With harmonic transition-state theory on optB88-vdW//rev-vdW-DF2, we obtain for the reaction Mo(CH2CHCH2)Cp(CO)2* + O* → Mo(cyclo[CCHCHCHCH])(CH2CHCH2)(CO)2* + OH* on Mo(110) (remark: the same calculation in rev-vdW-DF2 missed its lab check on barriers; an adsorbate's ring lies on the surface, and has nearly left its metal) a log10 of the backward rate constant in s⁻¹ (300 °C, per site at unit coverages) of 1.1.

Calculations on the reaction Ru(Cp)* + O* → Ru(cyclo[CCHCHCHCH])* + OH* on Ru(10-11) with harmonic transition-state theory on r2SCAN+rVV10//rev-vdW-DF2 (remark: the same calculation in rev-vdW-DF2 missed its lab check on barriers; an adsorbate's ring lies on the surface, and has nearly left its metal) yield a log10 of the backward rate constant in s⁻¹ (300 °C, per site at unit coverages) of 2.8.

Calculations on the reaction SiH2I2* → SiH2I* + I* on Si-terminated TaSi2(10-12) precovered with 9.2 Cl per nm² (1.53 nm² cell) with harmonic transition-state theory on optB88-vdW//rev-vdW-DF2 (remark: the same calculation in rev-vdW-DF2 missed its lab check on clean surfaces' barriers; the surface itself rearranges; the layer rearranges into a higher form than its reference, and a lower one may exist; the layer has a lower arrangement that the search missed; the barrier may be too high, as the path starts above the reactants' lowest state; counts from the reactant's rearranged layer; the top may be too high, as its layer is in a higher form than the reactant's; may include a further rebuilding of the surface; the layer is metastable; DFT didn't follow the whole path) yield a log10 of the backward rate constant in s⁻¹ (300 °C, per site at unit coverages) of -0.8.

Calculations on the SiH2I2* → SiH2I* + I* step on Ni-terminated δ-Ni2Si(100), indexed with b < a < c, at an Cl precoverage of 5.7 nm⁻² (1.05 nm² of surface per periodic cell) with harmonic transition-state theory on optB88-vdW//rev-vdW-DF2 (remark: the same calculation in rev-vdW-DF2 missed its lab check on clean surfaces' barriers) yield a log10 of the backward rate constant in s⁻¹ (300 °C, per site at unit coverages) of -1.3 and a log10 of the reaction probability per collision from the gas (300 °C, if the layer doesn't block it) of 0.0.

With harmonic transition-state theory on r2SCAN+rVV10//rev-vdW-DF2, we obtain for CO* → C* + O* on Si/Ti-terminated Ti5Si3(0001) (remark: the same calculation in rev-vdW-DF2 missed its lab check on barriers; run without spin, with rev-vdW-DF2's change with spin added; the program warned about an electronic state; an adsorbed atom has sunk below the surface) a log10 of the backward rate constant in s⁻¹ (300 °C, per site at unit coverages) of -40.8.

With harmonic transition-state theory on optB88-vdW//rev-vdW-DF2, we obtain for IrH(PF3)4* dissociation into IrH(PF3)3* and PF3* on P-precovered Ir(111) (5.0 P/nm²) (1.61 nm² of surface per periodic cell) (remark: the same calculation in rev-vdW-DF2 missed its lab check on clean surfaces' barriers; the surface itself rearranges; the layer rearranges into a higher form than its reference, and a lower one may exist) a log10 of the backward rate constant in s⁻¹ (300 °C, per site at unit coverages) of -4.8.

Calculations on the dissociation of adsorbed Si2H6 into adsorbed SiH3SiH2 and adsorbed H on the Si-terminated (011) surface of IrSi (b < a < c setting) precovered with 8.9 Cl per nm² (1.57 nm² of surface per periodic cell) with harmonic transition-state theory on RPBE//rev-vdW-DF2 yield a log10 of the backward rate constant in s⁻¹ (300 °C, per site at unit coverages) of -7.5 and a log10 of the reaction probability per collision from the gas (300 °C, if the layer doesn't block it) of -22.9.

With harmonic transition-state theory on optB88-vdW//rev-vdW-DF2, we obtain for the reaction Ta(CH3)3(NH2)Cl2* → Ta(CH3)3(NH)Cl2* + H* on N-terminated ε-TaN(10-11) (remark: the same calculation in rev-vdW-DF2 missed its lab check on barriers) a log10 of the backward rate constant in s⁻¹ (300 °C, per site at unit coverages) of -14.5.

Calculations on the reaction O2* → 2 O* on Al-terminated D023-ZrAl3(110) with harmonic transition-state theory on optB88-vdW//rev-vdW-DF2 (remark: the same calculation in rev-vdW-DF2 missed its lab check on barriers; it probably has a faster way to split; no saddle, as the path falls straight to the products; a reactant or product has no intact minimum) yield a log10 of the backward rate constant in s⁻¹ (300 °C, per site at unit coverages) of -34.0.

Calculations on the reaction SiH3CH3* → CH3* + SiH3* on Si-terminated PtSi(011) (axes b < a < c) precovered with 4.4 PF3 per nm² (1.58 nm² cell) with harmonic transition-state theory on rev-vdW-DF2 (remark: this method missed its lab check on clean surfaces' barriers; the layer rearranges into a lower form than its reference; an adsorbed state may be short-lived; counts from the reactant's rearranged layer; the search may have missed a lower arrangement of the layer) yield a log10 of the backward rate constant in s⁻¹ (300 °C, per site at unit coverages) of -7.6.

With harmonic transition-state theory on RPBE//rev-vdW-DF2, we obtain for the reaction Rh(EtCp)* + O* → Rh(cyclo[C(CHCH3)CHCHCHCH])* + OH* on Rh(100) (remark: an adsorbate's ring lies on the surface, and has nearly left its metal; the barrier may be too low, as DFT didn't follow the whole path) a log10 of the backward rate constant in s⁻¹ (300 °C, per site at unit coverages) of 5.7.

With harmonic transition-state theory on RPBE//rev-vdW-DF2, we obtain for the reaction SiH2I2* → SiH2I* + I* on Si-terminated C54-TiSi2(111) precovered with 4.4 CH3CH(CH3)O per nm² (1.36 nm² cell) (remark: the surface itself rearranges; the layer rearranges into a higher form than its reference, and a lower one may exist; the layer has a lower arrangement that the search missed; counts from the reactant's rearranged layer; the top may be too high, as its layer is in a higher form than the reactant's; the search may have missed a lower arrangement of the layer; getting through the layer probably has a higher barrier; no saddle, and the path may rise further) a log10 of the backward rate constant in s⁻¹ (300 °C, per site at unit coverages) of 9.5.

Calculations on the elementary step SiICH2CHCH2* → CH2CHCH2* + SiI* on CoSi2(110) with mixed Co/Si termination with harmonic transition-state theory on optB88-vdW//rev-vdW-DF2 (remark: the same calculation in rev-vdW-DF2 missed its lab check on barriers) yield a log10 of the backward rate constant in s⁻¹ (300 °C, per site at unit coverages) of 5.1.

Calculations on the dissociation of Mo(NH3)(PF3)4* into Mo(PF3)4* and NH3* on Mo/N-terminated β-Mo2N(001) with harmonic transition-state theory on optB88-vdW//rev-vdW-DF2 (remark: the same calculation in rev-vdW-DF2 missed its lab check on barriers; the program warned about an electronic state; further bonds break past the saddle) yield a log10 of the backward rate constant in s⁻¹ (300 °C, per site at unit coverages) of -4.7.

Calculations on the reaction Co(CH3N(CH3)CH2CHN(CH3)CH3)Cl* → CoCl* + CH3N(CH3)CH2CHN(CH3)CH3* on Co(0001) with harmonic transition-state theory on rev-vdW-DF2 (remark: this method missed its lab check on barriers; a lower minimum than the products' lies just after the saddle; an earlier saddle may be higher) yield a log10 of the backward rate constant in s⁻¹ (300 °C, per site at unit coverages) of 6.7.

Calculations on SiH2Cl2* → SiHCl2* + H* on O-precovered, Si-terminated tetragonal WSi2(112) (14.5 O/nm²) (1.24 nm² of surface per periodic cell) with harmonic transition-state theory on rev-vdW-DF2 (remark: this method missed its lab check on clean surfaces' barriers; the surface itself rearranges; the layer rearranges into a higher form than its reference, and a lower one may exist; an adsorbed state may be short-lived; the layer rearranges into a lower form than its reference; the layer has a lower arrangement that the search missed; the barrier may be too high, as the path starts above the reactants' lowest state; may include a further rebuilding of the surface) yield a log10 of the backward rate constant in s⁻¹ (300 °C, per site at unit coverages) of -4.7.

Calculations on the surface step Al(acac)(CH3)2* → Al(acac)(CH3)* + CH3* over Pt(111) (acac: acetylacetonate) with harmonic transition-state theory on r2SCAN+rVV10//rev-vdW-DF2 (remark: the same calculation in rev-vdW-DF2 missed its lab check on barriers) yield a log10 of the backward rate constant in s⁻¹ (300 °C, per site at unit coverages) of -0.5 and a log10 of the reaction probability per collision from the gas (300 °C) of 0.0.

Calculations on the reaction SiHCl3* → SiHCl2* + Cl* on Si-terminated tetragonal MoSi2(112) precovered with 3.6 (Cp) per nm² (1.65 nm² of surface per periodic cell) with harmonic transition-state theory on RPBE//rev-vdW-DF2 (remark: the layer rearranges into a higher form than its reference, and a lower one may exist; the barrier may be too high, as the path starts above the reactants' lowest state; the search may have missed a lower arrangement of the layer; DFT didn't follow the whole path) yield a log10 of the backward rate constant in s⁻¹ (300 °C, per site at unit coverages) of -4.8.

Calculations on the reaction MoO2Cl2* + Si* → MoO2Cl* + SiCl* on Si-terminated Mo3Si(110) precovered with 11.8 O per nm² (1.35 nm² of surface per periodic cell) with harmonic transition-state theory on r2SCAN+rVV10//rev-vdW-DF2 (remark: the same calculation in rev-vdW-DF2 missed its lab check on clean surfaces' barriers; the surface itself rearranges; the layer rearranges into a higher form than its reference, and a lower one may exist; an adsorbed state may be short-lived; the layer has a lower arrangement that the search missed; the barrier may be too high, as the path starts above the reactants' lowest state) yield a log10 of the backward rate constant in s⁻¹ (300 °C, per site at unit coverages) of -33.6.

With harmonic transition-state theory on r2SCAN+rVV10//rev-vdW-DF2, we obtain for AlH(CH3)2I* → AlH(CH3)I* + CH3* on the Al/Cu-terminated θ-CuAl2(101) surface (remark: the same calculation in rev-vdW-DF2 missed its lab check on barriers; the surface itself rearranges; the barrier may be far too high, as the path may not begin at the reactant's lowest pose) a log10 of the backward rate constant in s⁻¹ (300 °C, per site at unit coverages) of 3.8.

With harmonic transition-state theory on optB88-vdW//rev-vdW-DF2, we obtain for the dissociation of adsorbed Al(CH3CH(CH2)CH3)3I into adsorbed Al(CH3CH(CH2)CH3)3 and adsorbed I on Al/Cu-terminated η2-CuAl(001), indexed with b < c < a (remark: the same calculation in rev-vdW-DF2 missed its lab check on barriers; a pose with a barely broken bond is lower) a log10 of the backward rate constant in s⁻¹ (300 °C, per site at unit coverages) of 8.7.

With harmonic transition-state theory on RPBE//rev-vdW-DF2, we obtain for the reaction Ru(EtCp)2* → Ru(cyclo[C(CH2CH2)CHCHCHCH])(EtCp)* + H* on Al/Ru-terminated RuAl(110) (remark: an adsorbate's ring lies on the surface, and has nearly left its metal) a log10 of the backward rate constant in s⁻¹ (300 °C, per site at unit coverages) of 1.3.

Calculations on the reaction Hf(Cp)* + H* → Hf* + CpH* on Hf/N-terminated HfN(100) with harmonic transition-state theory on rev-vdW-DF2 (remark: this method missed its lab check on barriers; only an estimate, as no saddle converged) yield a log10 of the backward rate constant in s⁻¹ (300 °C, per site at unit coverages) of 10.2.

With harmonic transition-state theory on RPBE//rev-vdW-DF2, we obtain for the dissociation Si2H6* → SiH3SiH2* + H* on the mixed Ni/Si-terminated NiSi(111) surface precovered with 1.9 dmap per nm² (1.54 nm² cell, dmap: 1-dimethylamino-2-propoxide) (remark: the layer rearranges into a lower form than its reference; the layer has a lower arrangement that the search missed; the surface itself rearranges) a log10 of the backward rate constant in s⁻¹ (300 °C, per site at unit coverages) of 1.1.

Calculations on Al(iPr-amd)(C2H5)2(ads) → Al(C2H5)2(ads) + iPr-amd(ads) on NiAl(100) with Al termination (iPr-amd: N,N'-diisopropylacetamidinate) with harmonic transition-state theory on optB88-vdW//rev-vdW-DF2 (remark: the same calculation in rev-vdW-DF2 missed its lab check on barriers) yield a log10 of the backward rate constant in s⁻¹ (300 °C, per site at unit coverages) of 1.7 and a log10 of the reaction probability per collision from the gas (300 °C) of 0.0.

Calculations on splitting of SiH4* into SiH3* and H* on Si-terminated RhSi(011) in the MnP structure type, indexed with b < a < c, precovered by 15.2 Si per square nanometre (1.58 nm² of surface per periodic cell) with harmonic transition-state theory on RPBE//rev-vdW-DF2 yield a log10 of the backward rate constant in s⁻¹ (300 °C, per site at unit coverages) of -3.9 and a log10 of the reaction probability per collision from the gas (300 °C) of -11.0.

With harmonic transition-state theory on rev-vdW-DF2, we obtain for the reaction cyclo[CH(SiI)CHCHCHCH]* → cyclo[CH(Si)CHCHCHCH]* + I* on Si-terminated Mo5Si3(110) (remark: this method missed its lab check on barriers; the barrier may be far too high, as the path may not begin at the reactant's lowest pose) a log10 of the backward rate constant in s⁻¹ (300 °C, per site at unit coverages) of 2.7.

Calculations on the reaction H2* → 2 H* on Al/Sc-terminated Al3Sc(111) precovered with 16.4 Al per nm² (1.16 nm² of surface per periodic cell) with harmonic transition-state theory on rev-vdW-DF2 (remark: this method missed its lab check on clean surfaces' barriers; the surface itself rearranges) yield a log10 of the backward rate constant in s⁻¹ (300 °C, per site at unit coverages) of 0.4.

With harmonic transition-state theory on RPBE//rev-vdW-DF2, we obtain for the dissociation of adsorbed SiH2Cl2 into adsorbed SiHCl2 and H on PF3-precovered Co/Si-terminated CoSi(100) (4.3 PF3/nm²) (1.17 nm² of surface per periodic cell) a log10 of the backward rate constant in s⁻¹ (300 °C, per site at unit coverages) of 10.8 and a log10 of the reaction probability per collision from the gas (300 °C, if the layer doesn't block it) of -12.2.

Calculations on the reaction Si3H8* → SiH3SiHSiH3* + H* on Ru/Si-terminated CsCl-type RuSi(110) precovered with 12.3 O per nm² (0.97 nm² cell) with harmonic transition-state theory on RPBE//rev-vdW-DF2 (remark: the surface itself rearranges; an adsorbed state may be short-lived; the layer rearranges into a lower form than its reference; the layer has a lower arrangement that the search missed; the barrier may be too high, as the path starts above the reactants' lowest state; counts from the reactant's rearranged layer; the top may be too high, as its layer is in a higher form than the reactant's; the search may have missed a lower arrangement of the layer; may include a further rebuilding of the surface; a lower path, on which other bonds change too, may exist) yield a log10 of the backward rate constant in s⁻¹ (300 °C, per site at unit coverages) of 5.8.

With harmonic transition-state theory on RPBE//rev-vdW-DF2, we obtain for cleavage of SiH3Cl* into SiH3* + Cl* on a NiSi2(111) slab terminated by Si and pre-covered by 5.2 CH2CHCH2 per nm² (1.15 nm² of surface per periodic cell) (remark: the surface itself rearranges; the layer has a lower arrangement that the search missed; the layer rearranges into a higher form than its reference, and a lower one may exist; the search may have missed a lower arrangement of the layer; only an estimate, as no saddle converged) a log10 of the backward rate constant in s⁻¹ (300 °C, per site at unit coverages) of -8.8.